Calculated properties

KMnGeO4 [P21]
functional: PBE+U
V/N: 17 Å³/atom